First-principles data

With HSE06 (relaxed in HSE06), we obtain for Cl_O in low-density a-InGaZnO4 (5.24 g/cm³) (at an O site originally bonded to Ga at 1.82 Å, In at 2.15 Å, In at 2.19 Å) (remark: a learned potential made the glass; not checked against measurements; one site in one model) a Fermi level, counted upwards from the conduction band minimum, at which the ion takes two electrons and parts into a neutral O vacancy and a distant ion (charge +1) of 0.26 eV.